Computed values

EtNH2 adsorbed on bare Ru(0001) (adsorbed as the whole molecule, 0.99 per square nanometre) was studied in r2SCAN+rVV10, where its net Bader charge on the adsorbate equals 0.12 e and its work function change on adsorption equals -1.10 eV.